Simulation summary

## β-Si3N4(10-10) after adsorption of 13.6 chlorine atoms per nm² on the clean surface, removal of one surface atom as SiCl4(g), cell area 1.32 nm²
RPBE//r2SCAN+rVV10 results
remark: not checked against measurements; a rebuilt layer, which a real surface needn't reach; an upper bound
removal energy (at the easiest site found, with any ligands taken from the surface): 0.96 eV

## α-cristobalite SiO2(101) with 4.9 Q³ silanols/nm², O atom (in C4H10AlO4; bonded to 2 O) of the adsorbed product of the step O-AlMe(OiPr)* + O3 → O-Al(OiPr)(CH2-OOOH)* (earlier: AlMe2(OiPr) monomer binds at O-H and loses Me as CH4), 0.61 nm⁻² coverage
PBEsol ΔSCF on r2SCAN+rVV10 geometries results
remark: its lab check passed, but had no case like this; the product may have lower forms; less sure, as electrons probably drifted into a level that the hole pulls down
core-level O 1s binding energy (from the vacuum level of the adsorbate-free surface, calibrated to one measured line): 541.15 eV
core-level O 1s binding-energy shift (relative to the substrate's own line): 3.21 eV

## isolated neutral Ga–Ge diatomic system, lowest state found, V(r)/(Z_1Z_2e²/4πε_0r)
scalar-relativistic r2SCAN results
remark: not checked against measurements
screening function (0.25 Å apart): 0.177
screening function (0.3 Å apart): 0.140
screening function (0.35 Å apart): 0.108
screening function (0.4 Å apart): 0.0842
screening function (0.45 Å apart): 0.0674
screening function (0.5 Å apart): 0.0548

## hydroxylated α-Al2O3(0001), with 15.3 bridging OH per nm², reaction O-H* + Hf(NEtMe)4 → O-Hf(NEtMe)3* + HNEtMe (first ligand exchange), 1.37 nm² cell
ωB97M-V//r2SCAN+rVV10 results
remark: not checked against measurements; includes a rearrangement after desorption; other bonds change too
desorption energy of the gaseous product: -1.11 eV

## aqueous-phase attack of the OH⁻ ion that cleaves the Si–N bond of SiF3-NHSi(OH)3 (a cluster representing silicon nitride), with 3 extra explicit water molecules and 1 M etchant, via an associative route
LC-ωPBE-D3(BJ)/SMD//B3LYP-D4 results
remark: this method missed its lab check
Gibbs energy of the reactant complex relative to the separated reactants (25 °C): -17.2 kJ/mol
Gibbs energy of the first transition state relative to the separated reactants (Si-O forms and H transfer, 25 °C): -1.2 kJ/mol
Gibbs energy of the first intermediate relative to the separated reactants (adduct, 25 °C): -77.8 kJ/mol
Gibbs energy of the second transition state relative to the separated reactants (Si-O forms, 25 °C): -20.4 kJ/mol
Gibbs energy of the second intermediate relative to the separated reactants (adduct, 25 °C): -23.8 kJ/mol
Gibbs energy of the third transition state relative to the separated reactants (2 H transfers, 25 °C): -16.4 kJ/mol

## clean Cu(111), HfI4 adsorbed on a full inhibitor layer of butanethiol (bound by BuSH → C4H9S* + ½ H2; 6.1 per nm²), less one molecule per cell,, supercell area of 1.48 nm²
r2SCAN+rVV10 results
remark: not checked against measurements
molecular adsorption energy (negative if bound): -0.66 eV

## Al-terminated Os2Al3-type Os2Al3(001) with a flat, clean surface, terminated with the top layer 1.26 Å above the next ((Os)) layer, (1×1) surface cell
r²SCAN results
remark: not checked against measurements
fraction of electrons reflected into another band: 0.00

## hydroxylated monoclinic HfO2(001), with 7.6 bridging OH per nm², reaction O-H* + AlMe2(OiPr) → O-AlMe(OiPr)* + CH4 (first ligand exchange), simulation cell of area 1.06 nm²
r2SCAN+rVV10 results
highest occupied level of the slab (before the step, relative to vacuum): -7.11 eV
lowest unoccupied level of the slab (before the step, relative to vacuum): -2.31 eV
change in the cell's outward dipole (at the transition state, from the surface before the step): 0.46 e Å

## MoO2Br2 + B → MoO2Br + BBr reaction with all species adsorbed on Mo(321)
harmonic transition-state theory on rev-vdW-DF2 results
remark: this method missed its lab check on barriers; the saddle has no imaginary mode on a rigid slab; close to its periodic image, so may depend on the cell's size; the barrier may be too low, as DFT didn't follow the whole path
log10 of the forward rate constant in s⁻¹ (200 °C, per site at unit coverages): -2.9
log10 of the forward rate constant in s⁻¹ (300 °C, per site at unit coverages): -0.2
log10 of the forward rate constant in s⁻¹ (400 °C, per site at unit coverages): 1.7
log10 of the backward rate constant in s⁻¹ (300 °C, per site at unit coverages): 2.9

## gaseous AlH(SMe), name: hydrido(methanethiolato)aluminium
ωB97M-V without VV10//ωB97X-D3(BJ) results
remark: not checked against measurements
mean static electronic polarizability: 11.2 Å³

## Si(100)-(2×1), with one NH2 and one H on each dimer, and every NH2 on the same side of the row, surface Si atom (bonded to N and 2 Si, and to O of the adsorbate; 1.5 Å below the adsorbate-free surface's top heavy atom) beside reacted acetylacetone (enol) (inserted into a surface Si-Si bond), coverage 0.85 per nm²
PBEsol ΔSCF on r2SCAN+rVV10 geometries results
remark: other products may be lower
core-level Si 2p3/2 binding energy (from the vacuum level of the adsorbate-free surface, calibrated to one measured line): 104.71 eV
core-level Si 2p3/2 binding-energy shift (relative to the substrate's own line): 1.33 eV

## gaseous HfH3(SH), name: trihydrido(sulfanyl)hafnium
ωB97X-D3(BJ) results
zero-point energy: 0.710 eV
lowest harmonic wavenumber: 132 cm-1
highest harmonic wavenumber: 2677 cm-1

## N2H4 on clean NiSi(010) (Pnma setting, b the shortest axis), 0.89 intact molecules per nm²
r2SCAN+rVV10 results
remark: not checked against measurements; the thin slab distorts; the surface is metastable, as it has a lower form; at best metastable, as a reacted form is lower in r2SCAN+rVV10
adsorption energy (negative if bound): -1.61 eV

## hcp Ru(11-20) roughened by 0.75 monolayer of its own atoms on random lattice sites, mean of 2 realizations, slab cross-section 80 Å²
PBEsol + Boltzmann transport results
remark: the same calculation in r2SCAN missed its lab check
diffuseness 1 - p of electron scattering (share of drift momentum lost, 0 if specular): 0.802
added resistivity times thickness per surface of a thick film (averaged over current directions): 6.20 μΩ cm nm
added resistivity times thickness per surface of a thick film (current along [0001]): 3.59 μΩ cm nm
added resistivity times thickness per surface of a thick film (current along [1-100]): 8.82 μΩ cm nm

## gas-phase ion-pair formation e⁻ + SnMeF3 → SnMeF2⁺ + F⁻ + e⁻
CCSD(T)//ωB97X-D3(BJ) results
remark: not checked against measurements
thermochemical threshold energy at 0 K: 9.98 eV

## Al(CH3)2Cp adsorbed on Al-terminated Al3Ta(110)
r2SCAN+rVV10//rev-vdW-DF2 results
remark: the same calculation in rev-vdW-DF2 missed its lab check; some starts fell apart, so it may be short-lived
formation energy (against Al(CH3)2Cp(g)): -1.68 eV
formation energy (against Al(s), CH4(g) and H2(g)): 6.20 eV